Q: What does ωB97M-V//ωB97X-D3(BJ) give for the SiH⁺ + CF3 dissociation channel of isolated SiH(CF3)⁺ (remark: not checked against measurements)?
A: The fragmentation energy at 0 K is 1.34 eV.

Task: estimate the r²SCAN+rVV10 on rescaled r²SCAN geometries result for O_i in tungsten (space group Im-3m, #229) (1 bar O2 atmosphere, in the absence of compound formation) (remark: the same calculation in r2SCAN missed its lab check on heats of solution).
Answer: common logarithm of the equilibrium O-to-host atom ratio in solid solution at 100 °C -15.6, common logarithm of the equilibrium O-to-host atom ratio in solid solution at 400 °C -10.5 and common logarithm of the equilibrium O-to-host atom ratio in solid solution at 800 °C -8.1

Q: What does DFT (PBEsol) give for P21/c monoclinic Hf0.5Zr0.5O2 with 3.12% Y and 3.12% Sc cation-site substitution and 1.56% compensating O-site vacancies (zero external stress, random alloy modelled by one Hf15Zr15YScO63 SQS) (remark: not checked against measurements)?
A: The minimum pseudocubic lattice parameter is 5.127 Å, the intermediate-length cell edge in the pseudocubic setting is 5.199 Å and the longest pseudocubic axis is 5.283 Å.

Task: estimate the r²SCAN-D4//ωB97X-D3(BJ) result for the gas-phase dissociative ionization e⁻ + GeMe3Et → GeMe2Et⁺ + CH3 + 2 e⁻ (remark: not checked against measurements).
Answer: 0 K thermochemical limit for the reaction 9.44 eV

Q: What does PBEsol on rescaled r²SCAN geometries give for one chlorine atom introduced into the amorphous Ta2N structure (in one cell, at the highest saddle of the easiest endless path, with nearby atoms Ta 2.34, Ta 2.38, Ta 2.46, Ta 2.48, Ta 2.57, N 2.68, Ta 2.77, Ta 2.89 Å away, without zero-point energy) (remark: not checked against measurements; for H in metallic glasses such barriers are mostly above the measured ones; a learned potential made the glass)?
A: The permeation activation energy (per atom, referenced to gas-phase Cl2) is 2.83 eV.

Q: What does PBE0-D3(BJ) on r²SCAN+rVV10 geometries give for the reaction Si-N + H2O → Si-OH + H-N of one molecule with one Si-N bond in glassy Hf2Si2O5N2 (one site selected as typical, initial bond length 1.69 Å, attacked Si linked to 2 O and 2 N, leaving-group N to 3 Si at 120° and 151° to the bond being broken) (remark: not checked against measurements; a learned potential made the glass; other bonds change too; the search is unsure in glasses with a metal)?
A: The reactant complex energy with respect to the isolated molecule and the empty glass is -1.44 eV.

Task: estimate the scalar-relativistic PBE0 result for an isolated pair of neutral Se and Rb atoms (lowest electronic state found, relative to the separate atoms) (remark: not checked against measurements).
Answer: interaction potential at an internuclear distance of 2.2 Å -0.163 eV and interaction potential at an internuclear distance of 2.4 Å -1.433 eV

Q: What does optB88-vdW//r²SCAN+rVV10 give for the reaction Mo(cht)(CO)3 → MoC10H8O3* (in which its C bonds to the surface's N; Mo(cht)(CO)3 = tricarbonyl(cycloheptatriene)molybdenum) on bare TiN(100) (1.16 nm² cell) (remark: r2SCAN+rVV10 missed its lab check on barriers; the adsorbed molecule has a nearly broken bond)?
A: The activation energy from the adsorbed state is 1.33 eV.

Q: What does PBE0-D3(BJ)//ωB97X-D3(BJ) give for the gas-phase dissociative electron attachment e⁻ + GeMe3(NHMe) → GeMe3⁻ + NHMe (remark: not checked against measurements)?
A: The 0 K thermochemical limit for the reaction is 2.24 eV.

Task: estimate the DFT (r2SCAN) result for an O atom (bonded to 3 Ga; 2.44 Å from the defect) at an O vacancy holding two H (charge +2; as one H on metal and a hydroxyl; the missing O was bonded to 3 Ga; nearest metals Ga at 2.0 Å, Ga at 2.2 Å, Ga at 2.6 Å, Ga at 3.2 Å and Ga at 3.4 Å) in indium gallium oxide (amorphous, 1 In per 5 Ga) (remark: such values missed their lab check; a learned potential made the glass).
Answer: electric quadrupole coupling constant C_Q of the O-17 nucleus 6.90 MHz and EFG tensor asymmetry 0.16

Q: What does optB88-vdW//rev-vdW-DF2 give for Al(C2H5)Cl2* on γ-TiAl(110) with Al termination (remark: the same calculation in rev-vdW-DF2 missed its lab check)?
A: The adsorption energy, with more negative values meaning stronger binding is -1.81 eV and the formation energy (reference phases: Al(s), CH4(g), HCl(g), H2(g)) is -2.82 eV.

Q: What does r²SCAN+rVV10 give for wurtzite GaN with 12.5% Ca and 12.5% Si on the cation sublattice (unstressed, one Ga36Ca6Si6N48 SQS, uniform polarity inversion across the flat-layer hexagonal state)?
A: The V/N_cation at the transition state is 22.70 Å3, the transition-state c/a ratio is 1.359 and the calculated band-gap energy (at the transition state) is 1.6 eV.

Q: What does HSE06 ΔSCF on r²SCAN geometries give for the nearest metal to an H on metal at interstitial H (charge -1) in amorphous phase of In-Ga-Zn-O with 3:1:1 cation stoichiometry (remark: not checked against measurements; a learned potential made the glass; some sites include a lasting rearrangement of the glass; most sites probably have a lower form)?
A: The 1σ width of the Zn 2p core-level shift (CLS) distribution for the 4 sites where that species is Zn is 0.24 eV.

Task: estimate the r²SCAN + T-matrix and Boltzmann transport result for P on In's site in bixbyite In2O3 (space group Ia-3) (C2-symmetric In site, charge +2, no free-carrier scattering, 1e20 defects/cm³) (remark: this method missed its lab check on dopants that give free carriers; the defect's scattering is probably a little low).
Answer: average phonon-defect scattering rate at 0.5 THz due to force-constant changes only 0.33 ns⁻¹, average phonon-defect scattering rate at 1 THz due to force-constant changes only 5.9 ns⁻¹, average phonon-defect scattering rate at 1.5 THz due to force-constant changes only 42 ns⁻¹, average phonon-defect scattering rate at 2 THz due to force-constant changes only 180 ns⁻¹, average phonon-defect scattering rate at 3 THz due to force-constant changes only 180 ns⁻¹ and average phonon-defect scattering rate at 4 THz due to force-constant changes only 160 ns⁻¹

Task: estimate the hybrid DFT (HSE06) result for Cr_i in zinc-blende cadmium sulfide (space group F-43m, #216) (remark: a lower state may be missing; less sure for a partly filled d or f shell; a charge may not be stable; this method missed its lab check).
Answer: (3+/2+) CTL above the VBM 0.01 eV and (3+/2+) CTL below the CBM 2.10 eV

Task: estimate the DD-r²SCAN result for Cd_Si in 4H-silicon carbide (space group P6_3mc, #186) (charge-state-specific ground-state geometry) (remark: not checked against measurements).
Answer: minimum eigenvalue of the elastic dipole tensor P(q = -2), electron chemical potential at the VBM (positive for a defect that expands the host) 14.4 eV, intermediate principal value of the elastic dipole tensor (positive = expansive) for charge state -2, Fermi level at the VBM 14.4 eV and largest principal value of the elastic dipole tensor in charge state -2 with the Fermi level at the VBM (positive for lattice expansion) 23.1 eV